Relaxed structures from a DFT study of AlCpI2 adsorbed on Al-terminated NiAl(100)

They can include metastable forms and reference structures, such as a clean host or a free molecule. Learned potentials proposed many of the starting structures, and made any amorphous part.

A slab (Al49C5H5I2Ni36), relaxed in rev-vdW-DF2 with the first 48 atoms held:
97
Lattice="10.3862 0 0 -3.9947 9.5872 0 0 0 25" pbc="T T F"
Al 1.997 0.4 6
Al 5.992 1.198 6
Al -0.399 1.997 6
Al 3.595 2.796 6
Al 7.59 3.595 6
Al 1.198 4.394 6
Al 5.193 5.193 6
Al -1.198 5.992 6
Al 2.796 6.791 6
Al 6.791 7.59 6
Al 0.399 8.389 6
Al 4.394 9.188 6
Ni 0 0 7.44
Ni 3.995 0.799 7.44
Ni 7.989 1.598 7.44
Ni 1.598 2.397 7.44
Ni 5.593 3.196 7.44
Ni -0.799 3.995 7.44
Ni 3.196 4.794 7.44
Ni 7.19 5.593 7.44
Ni 0.799 6.392 7.44
Ni 4.794 7.19 7.44
Ni -1.598 7.989 7.44
Ni 2.397 8.788 7.44
Al 1.997 0.4 8.881
Al 5.992 1.198 8.881
Al -0.399 1.997 8.881
Al 3.595 2.796 8.881
Al 7.59 3.595 8.881
Al 1.198 4.394 8.881
Al 5.193 5.193 8.881
Al -1.198 5.992 8.881
Al 2.796 6.791 8.881
Al 6.791 7.59 8.881
Al 0.399 8.389 8.881
Al 4.394 9.188 8.881
Ni 0 0 10.321
Ni 3.995 0.799 10.321
Ni 7.989 1.598 10.321
Ni 1.598 2.397 10.321
Ni 5.593 3.196 10.321
Ni -0.799 3.995 10.321
Ni 3.196 4.794 10.321
Ni 7.19 5.593 10.321
Ni 0.799 6.392 10.321
Ni 4.794 7.19 10.321
Ni -1.598 7.989 10.321
Ni 2.397 8.788 10.321
Al 3.585 2.784 11.739
Al 1.197 4.394 11.742
Al 5.209 5.217 11.749
Al 2.01 0.387 11.763
Al 5.993 1.195 11.768
Al -0.414 1.996 11.76
Al 7.585 3.594 11.762
Al -1.196 5.989 11.761
Al 2.801 6.811 11.764
Al 6.794 7.581 11.768
Al 0.41 8.388 11.802
Al 4.378 9.186 11.774
Ni -3.991 9.583 13.125
Ni 3.986 0.787 13.246
Ni 1.57 2.367 13.185
Ni 5.546 3.227 13.168
Ni -0.802 3.975 13.238
Ni 3.223 4.803 13.153
Ni 0.806 6.374 13.233
Ni 4.819 7.237 13.25
Ni -1.617 7.979 13.238
Ni 8.009 1.559 13.258
Ni 7.215 5.62 13.287
Ni 2.416 8.809 13.318
Al 3.577 2.815 14.546
Al 1.247 4.366 14.533
Al 5.971 1.247 14.587
Al 7.542 3.573 14.551
Al 5.183 5.211 14.571
Al -1.16 5.957 14.62
Al 2.806 6.766 14.581
Al 1.999 0.433 14.669
Al -0.406 2.015 14.702
Al 6.807 7.614 14.716
Al 0.404 8.379 14.709
Al 4.42 9.188 14.761
C -0.136 1.09 16.492
C 5.464 9.329 16.519
C 1.358 0.683 16.594
C 6.556 8.209 16.647
H 1.965 1.454 17.098
Al -0.745 8.244 17.083
H 6.189 7.348 17.23
H -0.439 1.732 17.338
I -0.992 5.466 17.304
C -2.623 8.903 17.296
H 4.774 9.304 17.381
H -2.81 9.025 18.387
I 0.995 9.127 18.74

A slab (Al49C5H5I2Ni36), relaxed in rev-vdW-DF2 with the first 48 atoms held:
97
Lattice="10.3862 0 0 -3.9947 9.5872 0 0 0 25" pbc="T T F"
Al 1.997 0.4 6
Al 5.992 1.198 6
Al -0.399 1.997 6
Al 3.595 2.796 6
Al 7.59 3.595 6
Al 1.198 4.394 6
Al 5.193 5.193 6
Al -1.198 5.992 6
Al 2.796 6.791 6
Al 6.791 7.59 6
Al 0.399 8.389 6
Al 4.394 9.188 6
Ni 0 0 7.44
Ni 3.995 0.799 7.44
Ni 7.989 1.598 7.44
Ni 1.598 2.397 7.44
Ni 5.593 3.196 7.44
Ni -0.799 3.995 7.44
Ni 3.196 4.794 7.44
Ni 7.19 5.593 7.44
Ni 0.799 6.392 7.44
Ni 4.794 7.19 7.44
Ni -1.598 7.989 7.44
Ni 2.397 8.788 7.44
Al 1.997 0.4 8.881
Al 5.992 1.198 8.881
Al -0.399 1.997 8.881
Al 3.595 2.796 8.881
Al 7.59 3.595 8.881
Al 1.198 4.394 8.881
Al 5.193 5.193 8.881
Al -1.198 5.992 8.881
Al 2.796 6.791 8.881
Al 6.791 7.59 8.881
Al 0.399 8.389 8.881
Al 4.394 9.188 8.881
Ni 0 0 10.321
Ni 3.995 0.799 10.321
Ni 7.989 1.598 10.321
Ni 1.598 2.397 10.321
Ni 5.593 3.196 10.321
Ni -0.799 3.995 10.321
Ni 3.196 4.794 10.321
Ni 7.19 5.593 10.321
Ni 0.799 6.392 10.321
Ni 4.794 7.19 10.321
Ni -1.598 7.989 10.321
Ni 2.397 8.788 10.321
Al 2.009 0.404 11.746
Al -0.402 1.987 11.744
Al 7.582 3.588 11.744
Al 1.193 4.413 11.74
Al 5.192 5.206 11.746
Al -1.179 5.994 11.74
Al 5.99 1.143 11.818
Al 3.602 2.78 11.76
Al 2.792 6.843 11.799
Al 6.774 7.59 11.761
Al 0.45 8.405 11.799
Al 4.344 9.164 11.818
Ni 7.986 1.593 13.148
Ni 10.358 0.031 13.207
Ni 1.562 2.41 13.205
Ni 5.632 3.182 13.206
Ni -0.821 3.961 13.162
Ni 3.182 4.795 13.159
Ni 7.217 5.564 13.205
Ni -1.592 7.978 13.159
Ni 4.026 0.795 13.307
Ni 0.835 6.446 13.291
Ni 4.778 7.218 13.308
Ni 2.37 8.748 13.877
Al 1.951 0.417 14.527
Al 1.156 4.388 14.533
Al 5.227 5.157 14.527
Al -1.188 5.951 14.532
Al 3.564 2.836 14.564
Al 6.839 7.576 14.564
Al -0.385 2.052 14.677
Al 7.635 3.63 14.676
Al 2.861 6.597 14.667
Al 0.196 8.374 14.666
Al 6.005 1.37 14.769
Al 4.548 9.265 14.769
C 9.127 1.893 16.498
C 7.823 2.761 16.498
Al 2.322 8.677 16.502
C 8.65 0.424 16.702
C 6.652 1.756 16.702
H -0.59 2.205 17.32
H 5.815 2.188 17.274
H 7.855 3.499 17.32
H 5.376 9.406 17.274
C 7.275 0.526 17.381
I 3.123 6.19 17.404
I -0.283 8.465 17.403
H 7.325 0.601 18.482

A slab (Al49C5H5I2Ni36), relaxed in rev-vdW-DF2 with the first 48 atoms held:
97
Lattice="10.3862 0 0 -3.9947 9.5872 0 0 0 25" pbc="T T F"
Al 1.997 0.4 6
Al 5.992 1.198 6
Al -0.399 1.997 6
Al 3.595 2.796 6
Al 7.59 3.595 6
Al 1.198 4.394 6
Al 5.193 5.193 6
Al -1.198 5.992 6
Al 2.796 6.791 6
Al 6.791 7.59 6
Al 0.399 8.389 6
Al 4.394 9.188 6
Ni 0 0 7.44
Ni 3.995 0.799 7.44
Ni 7.989 1.598 7.44
Ni 1.598 2.397 7.44
Ni 5.593 3.196 7.44
Ni -0.799 3.995 7.44
Ni 3.196 4.794 7.44
Ni 7.19 5.593 7.44
Ni 0.799 6.392 7.44
Ni 4.794 7.19 7.44
Ni -1.598 7.989 7.44
Ni 2.397 8.788 7.44
Al 1.997 0.4 8.881
Al 5.992 1.198 8.881
Al -0.399 1.997 8.881
Al 3.595 2.796 8.881
Al 7.59 3.595 8.881
Al 1.198 4.394 8.881
Al 5.193 5.193 8.881
Al -1.198 5.992 8.881
Al 2.796 6.791 8.881
Al 6.791 7.59 8.881
Al 0.399 8.389 8.881
Al 4.394 9.188 8.881
Ni 0 0 10.321
Ni 3.995 0.799 10.321
Ni 7.989 1.598 10.321
Ni 1.598 2.397 10.321
Ni 5.593 3.196 10.321
Ni -0.799 3.995 10.321
Ni 3.196 4.794 10.321
Ni 7.19 5.593 10.321
Ni 0.799 6.392 10.321
Ni 4.794 7.19 10.321
Ni -1.598 7.989 10.321
Ni 2.397 8.788 10.321
Al -0.385 2.013 11.743
Al 2.797 6.781 11.746
Al 4.386 9.184 11.734
Al 2.006 0.401 11.778
Al 5.98 1.193 11.763
Al 3.593 2.773 11.77
Al 7.581 3.597 11.754
Al 1.196 4.383 11.766
Al 5.197 5.189 11.771
Al -1.205 5.996 11.754
Al 6.804 7.6 11.753
Al 0.399 8.412 11.761
Ni 8.013 1.577 13.142
Ni 10.35 0.033 13.164
Ni -0.804 4.009 13.216
Ni 3.181 4.769 13.224
Ni 7.206 5.615 13.243
Ni 0.794 6.407 13.168
Ni 4.778 7.206 13.172
Ni 2.415 8.748 13.241
Ni 3.996 0.798 13.342
Ni 1.605 2.404 13.3
Ni 5.569 3.186 13.259
Ni -1.552 7.976 13.271
Al 1.942 0.374 14.595
Al 6.065 1.192 14.565
Al -0.431 1.998 14.583
Al 7.596 3.555 14.561
Al 1.164 4.397 14.646
Al 5.251 5.222 14.604
Al -1.214 5.976 14.641
Al 2.8 6.743 14.63
Al 6.766 7.64 14.554
Al 0.453 8.374 14.628
Al 4.402 9.182 14.594
Al 3.6 2.803 14.656
C 0.933 5.235 16.484
C -0.458 5.915 16.61
C 1.972 6.406 16.646
C 1.107 7.677 16.723
Al 4.186 5.729 16.823
C -0.222 7.297 16.918
H 1.518 8.617 17.101
H -1.232 5.408 17.201
H -1.011 7.997 17.211
H 1.067 4.495 17.287
I 3.643 3.027 17.425
H 2.402 6.357 17.682
I 5.032 7.016 18.851

A slab (Al49C5H5I2Ni36), relaxed in rev-vdW-DF2 with the first 48 atoms held:
97
Lattice="10.3862 0 0 -3.9947 9.5872 0 0 0 25" pbc="T T F"
Al 1.997 0.4 6
Al 5.992 1.198 6
Al -0.399 1.997 6
Al 3.595 2.796 6
Al 7.59 3.595 6
Al 1.198 4.394 6
Al 5.193 5.193 6
Al -1.198 5.992 6
Al 2.796 6.791 6
Al 6.791 7.59 6
Al 0.399 8.389 6
Al 4.394 9.188 6
Ni 0 0 7.44
Ni 3.995 0.799 7.44
Ni 7.989 1.598 7.44
Ni 1.598 2.397 7.44
Ni 5.593 3.196 7.44
Ni -0.799 3.995 7.44
Ni 3.196 4.794 7.44
Ni 7.19 5.593 7.44
Ni 0.799 6.392 7.44
Ni 4.794 7.19 7.44
Ni -1.598 7.989 7.44
Ni 2.397 8.788 7.44
Al 1.997 0.4 8.881
Al 5.992 1.198 8.881
Al -0.399 1.997 8.881
Al 3.595 2.796 8.881
Al 7.59 3.595 8.881
Al 1.198 4.394 8.881
Al 5.193 5.193 8.881
Al -1.198 5.992 8.881
Al 2.796 6.791 8.881
Al 6.791 7.59 8.881
Al 0.399 8.389 8.881
Al 4.394 9.188 8.881
Ni 0 0 10.321
Ni 3.995 0.799 10.321
Ni 7.989 1.598 10.321
Ni 1.598 2.397 10.321
Ni 5.593 3.196 10.321
Ni -0.799 3.995 10.321
Ni 3.196 4.794 10.321
Ni 7.19 5.593 10.321
Ni 0.799 6.392 10.321
Ni 4.794 7.19 10.321
Ni -1.598 7.989 10.321
Ni 2.397 8.788 10.321
Al 1.998 0.365 11.732
Al 1.198 4.392 11.726
Al 0.389 8.397 11.748
Al 6.011 1.195 11.773
Al -0.395 2.02 11.762
Al 3.632 2.795 11.751
Al 7.563 3.613 11.757
Al 5.216 5.206 11.786
Al -1.214 5.995 11.755
Al 2.806 6.766 11.752
Al 6.77 7.582 11.784
Al 4.37 9.197 11.771
Ni 1.669 2.336 13.141
Ni 10.343 0.02 13.2
Ni 4.001 0.792 13.247
Ni -0.876 4.045 13.227
Ni 0.761 6.419 13.164
Ni -1.586 7.943 13.24
Ni 2.349 8.691 13.227
Ni 8.045 1.699 13.256
Ni 5.601 3.186 13.321
Ni 3.264 4.75 13.263
Ni 7.249 5.613 13.318
Ni 4.73 7.222 13.299
Al 1.203 4.364 14.397
Al 1.97 0.359 14.526
Al 6.044 1.144 14.549
Al -0.319 1.988 14.628
Al 3.587 2.76 14.647
Al 5.222 5.236 14.604
Al 2.711 6.7 14.622
Al 6.768 7.633 14.607
Al 4.341 9.239 14.584
Al 7.573 3.613 14.669
Al 0.376 8.425 14.672
Al -1.128 6.02 14.755
C 0.409 7.72 16.585
Al -0.002 3.414 16.709
C -0.473 6.421 16.673
C 1.791 7.238 16.859
H 2.647 7.91 16.991
C 1.827 5.905 17.185
I 3.017 2.251 17.259
C 0.456 5.332 17.305
H -1.361 6.59 17.301
H 0.115 8.519 17.291
I 7.618 3.591 17.411
H 2.732 5.368 17.48
H 0.277 5.211 18.401

A slab (Al49C5H5I2Ni36), relaxed in rev-vdW-DF2 with the first 48 atoms held:
97
Lattice="10.3862 0 0 -3.9947 9.5872 0 0 0 25" pbc="T T F"
Al 1.997 0.4 6
Al 5.992 1.198 6
Al -0.399 1.997 6
Al 3.595 2.796 6
Al 7.59 3.595 6
Al 1.198 4.394 6
Al 5.193 5.193 6
Al -1.198 5.992 6
Al 2.796 6.791 6
Al 6.791 7.59 6
Al 0.399 8.389 6
Al 4.394 9.188 6
Ni 0 0 7.44
Ni 3.995 0.799 7.44
Ni 7.989 1.598 7.44
Ni 1.598 2.397 7.44
Ni 5.593 3.196 7.44
Ni -0.799 3.995 7.44
Ni 3.196 4.794 7.44
Ni 7.19 5.593 7.44
Ni 0.799 6.392 7.44
Ni 4.794 7.19 7.44
Ni -1.598 7.989 7.44
Ni 2.397 8.788 7.44
Al 1.997 0.4 8.881
Al 5.992 1.198 8.881
Al -0.399 1.997 8.881
Al 3.595 2.796 8.881
Al 7.59 3.595 8.881
Al 1.198 4.394 8.881
Al 5.193 5.193 8.881
Al -1.198 5.992 8.881
Al 2.796 6.791 8.881
Al 6.791 7.59 8.881
Al 0.399 8.389 8.881
Al 4.394 9.188 8.881
Ni 0 0 10.321
Ni 3.995 0.799 10.321
Ni 7.989 1.598 10.321
Ni 1.598 2.397 10.321
Ni 5.593 3.196 10.321
Ni -0.799 3.995 10.321
Ni 3.196 4.794 10.321
Ni 7.19 5.593 10.321
Ni 0.799 6.392 10.321
Ni 4.794 7.19 10.321
Ni -1.598 7.989 10.321
Ni 2.397 8.788 10.321
Al 1.189 4.422 11.748
Al 5.193 5.166 11.741
Al 1.988 0.419 11.754
Al 6.002 1.197 11.757
Al -0.443 1.99 11.775
Al 3.59 2.793 11.765
Al 7.609 3.57 11.768
Al -1.205 6.003 11.772
Al 2.8 6.816 11.761
Al 6.819 7.593 11.756
Al 0.409 8.379 11.757
Al 4.392 9.176 11.782
Ni 4.04 0.763 13.186
Ni 1.503 2.47 13.217
Ni 5.634 3.142 13.243
Ni 3.179 4.823 13.223
Ni 7.158 5.545 13.213
Ni 4.887 7.125 13.206
Ni -1.548 8.065 13.248
Ni 6.391 9.578 13.234
Ni 7.889 1.505 13.346
Ni -0.766 4.031 13.25
Ni 0.787 6.423 13.289
Ni 2.347 8.854 13.26
Al 3.554 2.773 14.496
Al 2.847 6.836 14.523
Al 2.006 0.488 14.569
Al -0.454 1.973 14.58
Al 7.633 3.578 14.579
Al 5.183 5.137 14.593
Al -1.261 6.01 14.585
Al 6.853 7.595 14.575
Al 4.402 9.088 14.611
Al 1.207 4.442 14.65
Al 0.396 8.374 14.704
Al 5.88 1.215 14.88
C 0.673 8.845 16.652
C 5.412 0.632 16.845
Al 3.84 3.088 16.94
H 1.25 7.996 17.078
H 6.403 0.474 17.302
I 1.326 4.253 17.429
I 5.425 5.286 17.357
H -1.383 8.234 17.409
C -0.616 9.013 17.37
C 4.513 1.441 17.852
C 3.308 0.596 18.05
H 2.465 0.891 18.68
H 5.024 1.701 18.797
